First-principles data

WC predicts that the Mn_V defect (site 1 of 3) in TiTa2V3C3 (P3m1, No. 156) (sublattice concentration 1/12) has a density of states within about 0.4 eV of the Fermi level of 0.634 states/eV per atom, a spin polarisation near the Fermi level of -3.32 %, a net spin moment of the cell of 1.437 μB and a largest spin moment on one atom of 1.801 μB.